Calculated properties

Ce2RhIr (space group P21/m) by r2SCAN meta-GGA -> real dielectric function ε_1(633 nm) 10, imaginary part of the dielectric constant at a wavelength of 633 nm 28
SrPdBi (space group I41md) by r²SCAN+rVV10 -> real dielectric function ε_1(633 nm) -2.8, imaginary part of the dielectric constant at a wavelength of 633 nm 13